Simulation summary

At the hybrid DFT (HSE06) level, the indium-tantalum pair (In_Hf–Ta_Hf) in monoclinic hafnium oxide (P2_1/c) (charge -1, spin 1/2, about C1 symmetry, nucleus: O with 3 Hf at 2.16 to 2.25 Å and 1 Ta at 2.17 Å, 2.17 Å from the atom with the most spin) shows a principal ¹⁷O hyperfine value (smallest in size) of 4.91 MHz, a principal ¹⁷O hyperfine value (middle in size) of 5.78 MHz, a principal ¹⁷O hyperfine value (largest in size) of -6.54 MHz and a core-polarization part of the isotropic ¹⁷O hyperfine coupling of 1.79 MHz.